At the r²SCAN ΔSCF on r²SCAN+rVV10 geometries level, a surface Ti atom (bonded to 5 N, and to 2 C of the adsorbate; 0.1 Å below the adsorbate-free surface's top heavy atom; one of 2 alike) beside intact adsorbed pyridine on bare, unpassivated (100) TiN (surface coverage 0.86 nm⁻²) (remark: its lab check passed, but had no case like this; its calibration, in a metal, may not carry over) shows an EB(Ti 2p3/2) (EF = 0, calibrated to one experimental line) of 454.86 eV.

At the RPBE ΔSCF on r²SCAN+rVV10 geometries level, a surface Ti atom (bonded to 7 Si, and to F of the adsorbate; 0.1 Å above the adsorbate-free surface's top heavy atom; one of 3 alike) beside reacted WF6 (split into F4W (on Si and Ti), F (on Si and Ti) and F (on Ti)) on bare, unpassivated (001) surface of the C54 polymorph of TiSi2 (surface coverage 0.64 nm⁻²) (remark: its lab check passed, but had no case like this; the thin slab distorts; the surface is metastable, as it has a lower form; its calibration, in a metal, may not carry over; other products may be lower) shows an EB(Ti 2p3/2) (EF = 0, calibrated to one experimental line) of 454.31 eV.